According to LDA, monoclinic LiN3 [C2/m] has a calculated smallest direct gap of 3.703 eV.

At the HSE06 level, orthorhombic InIr2Y2 [Immm] (-1.5% biaxial strain in the (100) plane) shows a lowest zone-center optical phonon frequency (negative if imaginary) of 78.55 cm⁻¹.

According to GFN1-xTB (tight binding), orthorhombic ordered Sn0.375Si0.125Ge0.5 [Amm2] (-0.5% biaxial strain in the (100) plane) (remark: without LO-TO splitting) has a maximum zone-center phonon frequency (no LO-TO splitting) of 351 cm⁻¹.

According to PET-OMAD-S (machine-learned potential), Sc2PS [P4/mmm] has a Voigt–Reuss–Hill shear modulus of 64.08 GPa, an isotropic Young's modulus in the Voigt–Reuss–Hill (VRH) scheme of 159.6 GPa, a largest normal-mode wavenumber at the simulation cell's Brillouin-zone center of 352.8 cm⁻¹, a ΔH_mix relative to ScS (Fm-3m) and ScP (Fm-3m) of -55.05 meV per atom, a Poisson's ratio (Hill) of 0.245 and a longitudinal wave velocity of the polycrystalline aggregate of 7.247 km s⁻¹.

According to r²SCAN, tetragonal InAgGeO4 [I-4] has a lowest zone-center optical phonon frequency (negative if imaginary) of 54.59 cm⁻¹.

At the HSE06+D3(BJ) level, ZrPt2S3Se3 [Cm] shows a calculated energy gap of 1.14 eV.

According to r²SCAN, trigonal Ga4N3P [P3m1] has a volume of 13.3 Å3/atom.

According to GGA-PBEsol, Cu2HgBrCl2I [P1] (-0.8% biaxial strain in the (001) plane) has a strain energy of 0.245 meV per atom and a mean biaxial stress (tension positive) of -0.187 GPa.

At the HSE06 level, monoclinic MgBa2TeO6 [C2/m] (on the lattice of Sr2MgTeO6) shows a calculated smallest direct gap of 4.690 eV.

When unstrained SiC (4H, P63mc) is measured, the band gap is 3.26 eV (300 K). According to r²SCAN, 4H-SiC (-3.6% biaxial strain in the (0001) plane, other dimensions held) has a calculated energy gap of 2.34 eV.

According to HSE06, AgSn2 [I4/mcm] (on the lattice of AgIn2) has a calculated energy gap of 0.00 eV.

At the LDA level, MgPdZn2 [I4/mmm] shows a volume of 14.0 Å3/atom.

At the HSEsol level, monoclinic Ti3NbC2 [Pm] shows a calculated energy gap of 0.00 eV.

According to GGA-PBEsol, orthorhombic HgCdMgS3 [Imm2] has an aggregate shear-wave velocity VS of 1.849 km s⁻¹ and a Debye temperature from elastic constants of 214.7 K.

According to r²SCAN, tetragonal SnRhSr [P4/nmm] (+1% uniaxial strain along [110]) has an average DOS within approximately ±0.2 eV of the Fermi level of 0.817 states/eV per atom, a strain energy of 0.575 meV per atom and a uniaxial tensile stress (negative in compression) of 0.519 GPa.

At the r²SCAN+SOC level, rhombohedral In3S2 [R-3m] (on the lattice of Sc3S2) shows an average DOS within approximately ±0.2 eV of the Fermi level of 0.296 states/eV per atom.

According to r²SCAN+rVV10, rhombohedral ordered Mg0.5Zn0.5SnO3 [R3] has a formation energy per atom of -2.09 eV per atom.

According to r²SCAN, tetragonal ordered AlP0.5Sb0.5 [P-4m2] (-2% biaxial strain in the (110) plane) has a volume of 24.1 Å3/atom.

At the HSE06 level, hexagonal Zr2CSi [P6_3/mmc] shows a volume of 16.0 Å3/atom.

According to LDA, cubic Cu2LaMg [Fm-3m] (+1.2% biaxial strain in the (111) plane) (remark: doubtful) has a strain energy of -0.210 meV per atom.

According to HSE06, monoclinic Ga2Si2O7 [C2/m] (on the lattice of Al2Si2O7) has a calculated energy gap of 6.29 eV.

According to GGA-PBEsol, monoclinic Ti3Ta5C4 [Cm] has a formation energy per atom of -0.66 eV per atom.

According to CHGNet 0.3.0 (machine-learned potential), Pb2TiNbO6 [P4/mmm] has a volume of 13.3 Å3/atom.

At the AFQMC level, tetragonal ordered BaS0.5Se0.5 [P4/mmm] shows a cohesive energy of 4.745 eV per atom.